Computed values

gas-phase dissociative electron attachment e⁻ + n-C3F7I → n-C3F7⁻ + I, parent molecule: heptafluoro-1-iodopropane by PBE0-D3(BJ)//ωB97X-D3(BJ) (remark: not checked against measurements) => thermochemical threshold energy at 0 K 0.37 eV
low-density amorphous InGaZnO4 (4.75 g/cm³), O atom (neighbours Ga at 1.79 Å (which has 3 O), Zn at 1.87 Å (3 O), In at 2.18 Å (5 O); 3.29 Å from the defect) at an O vacancy (charge +1; the missing O was bonded to 2 In and 1 Ga; nearest metals In at 1.6 Å, Ga at 1.9 Å, Zn at 2.5 Å, In at 2.8 Å and Ga at 3.0 Å) by LAK on r2SCAN geometries (remark: a learned potential made the glass; this form is never the stable one in HSE06) => net s spin on the atom (in its PAW sphere) 0.003 electrons, net p spin on the atom (in its PAW sphere) 0.059 electrons
hydrogen loss from adsorbed CH3CH(CH)NCHCH (CH3CH(CH)NCHCH* → CH3C(CH)NCHCH* + H*) on the Ni/Si-terminated NiSi(010) slab with bulk axes b < a < c by r2SCAN+rVV10//rev-vdW-DF2 (remark: the same calculation in rev-vdW-DF2 missed its lab check) => activation barrier from the adsorbed reactant 0.94 eV
reaction SiCH3* → CH3* + Si* on Si-terminated C49-TiSi2(021) (axes a < c < b) by r2SCAN+rVV10//rev-vdW-DF2 (remark: the same calculation in rev-vdW-DF2 missed its lab check) => activation barrier from the adsorbed reactant 1.71 eV
aqueous cleavage of the Si-H bond of Si(SiH3)(CH3)(OH)-H (a cluster model of silicon with carbon) by OH⁻, 3 further explicit waters, etchant at 1 mol/L, associative path by ωB97M-V/C-PCM//B3LYP-D4 (remark: this method missed its lab check; the change with temperature is unreliable) => log10 of the Eyring rate per bond in s⁻¹ (80 °C, 1 mol/L of etchant) 4.9
Si(111) with a single hydrogen atom chemisorbed on each first-layer silicon atom, etch step (*Si)SiH2Cl + HF(g) + H2O(g) → *SiH + H2O(g) + SiH2ClF(g) (HF breaking the last Si-Si back bond, with H2O as the proton's relay), 1.15 nm² cell by rev-vdW-DF2//r2SCAN+rVV10 (remark: r2SCAN+rVV10 missed its lab check on barriers) => activation barrier (from the adsorbed state) 1.07 eV, transition-state energy (relative to the separated reactants) 0.38 eV, reverse barrier (from the adsorbed products) 1.73 eV, overall barrier (largest rise from any state to a later one, desorption included) 1.07 eV
amorphous Al2O3 with 7.2×10¹⁴ OH/cm², reaction O-[C3H9Si]* + GaMe3 → O-GaMe2* + [C3H9Si]Me (GaMe3 = trimethylgallium) at a full inhibitor layer of (dimethylamino)trimethylsilane (bound by SiMe3(NMe2) + H* → SiC3H9* + C2H7N; 2.7 per nm²), 1.11 nm² cell, gas at 10 Pa by transition-state theory on r2SCAN+rVV10 (remark: not checked against measurements; one patch of a glass that a learned potential made; the slab has a lower form; with estimated vibrations) => log10 of the net rate per site in s⁻¹, ignoring competing reactions (150 °C) -16.6, log10 of the net rate per site in s⁻¹, ignoring competing reactions (250 °C) -13.8, log10 of the net rate per site in s⁻¹, ignoring competing reactions (350 °C) -11.9
OH- and NH-terminated β-Si3N4(0001) (6.0 OH/nm², 6.0 NH/nm²), bis(2,4-dimethylpentadienyl)ruthenium adsorbed, 1.50 nm² cell by ωB97M-V//r2SCAN+rVV10 (remark: not checked against measurements; the slab has a lower form) => molecular adsorption energy (negative if bound) -1.00 eV
neutral C atom interacting with a neutral Mo atom in vacuum, lowest electronic state found, spin-unrestricted by scalar-relativistic Hartree-Fock (remark: unlike r2SCAN's) => net number of unpaired spins (0.6 Å apart) 2, net number of unpaired spins (0.8 Å apart) 4, net number of unpaired spins (0.9 Å apart) 4
bare TiN(100), surface Ti atom (bonded to 5 N, and to F of the adsorbate; 0.1 Å above the adsorbate-free surface's top heavy atom; one of 3 alike) beside reacted NF3 (split into N (on N and Ti) and 3 × F (on Ti)), coverage 0.86 per nm² by PBEsol ΔSCF on r2SCAN+rVV10 geometries (remark: its lab check passed, but had no case like this; its calibration, in a metal, may not carry over; other products may be lower) => core-level Ti 2p3/2 binding energy (from the Fermi level, calibrated to one measured line) 455.59 eV
yttrium-doped wurtzite GaN (8.33% of cation sites), (0001) film at -1% biaxial strain, one quasi-random Ga44Y4N48 cell, lowest unconstrained path found for polarization reversal in 48 formula units by r2SCAN+rVV10 (remark: not checked against measurements) => switching barrier 104.4 meV per formula unit
amorphous In-Ga-Zn oxide (In:Ga:Zn = 2:2:1), random atom, defect-free by HSE06 ΔSCF on r2SCAN geometries (remark: not checked against measurements; a learned potential made the glass) => core-level Ga 2p binding-energy shift (relative to its element's mean in the defect-free film, mean over 16 sites) -0.10 eV, core-level Ga 2p binding-energy shift (relative to its element's mean in the defect-free film, lowest of 16 sites) -0.49 eV, core-level Ga 2p binding-energy shift (relative to its element's mean in the defect-free film, highest of 16 sites) 0.27 eV, scatter (1σ) of the core-level Ga 2p binding-energy shift (over 16 sites) 0.18 eV, core-level Ga 2p binding-energy shift (relative to its element's mean in the defect-free film, mean over the 9 sites where it's bonded to 4 O) -0.06 eV, core-level Ga 2p binding-energy shift (relative to its element's mean in the defect-free film, mean over the 7 sites where it's bonded to 5 O) -0.15 eV
surface reaction Al(N(CH3)2)3(ads) + TaI5(ads) → Al(N(CH3)2)3I(ads) + TaI4(ads) on Al-terminated Al3Ta(110) by r2SCAN+rVV10//rev-vdW-DF2 (remark: the same calculation in rev-vdW-DF2 missed its lab check) => activation barrier from the separately adsorbed reactants 1.22 eV
HfCl4(CO)(g) dissociating to HfCl4(g) and CO(g) by r2SCAN-D4//ωB97X-D3(BJ) (remark: not checked against measurements) => bond dissociation energy at 0 K 0.28 eV
reaction Ni(Me-amd)* → Ni(CH3NC(CH2)NCH3)* + H* on Si-terminated NiSi2(111), Me-amd: N,N'-dimethylacetamidinate by rev-vdW-DF2 (remark: this method missed its lab check) => activation barrier from the adsorbed reactant 1.49 eV
Pt(CH2CHCH2)2* on Si-terminated PtSi(011) (setting with b < a < c) by rev-vdW-DF2 => shortest bond from adsorbate Pt to surface Si 2.38 Å, shortest bond from adsorbate Pt to surface Pt 2.89 Å, shortest bond from adsorbate C to surface Si 1.90 Å, longest Pt-C bond length within the adsorbate 2.38 Å, longest C-C bond length within the adsorbate 1.50 Å